* m-HfO₂, Hᵢ-C_{O} associate, O site with 3 Hf ligands, mean bond length 2.08 Å, net spin moment 0 μB when the charge is +1 and 1 μB when it is 0: HISS + one-dimensional multiphonon theory with HSE06 coupling (remark: it has rearranged away from the named sites; a lower electronic state was found; one charge is never the lowest (negative U); the carrier changes its orbital on the way; one vibration describes it poorly; from an extrapolated curve; other routes probably dominate; near or past the s-wave limit, so it only shows fast capture; such values missed their lab check badly, and real capture can be far faster) direct multiphonon electron capture cross-section at 300 K, charge state +1 3.7e-15 cm²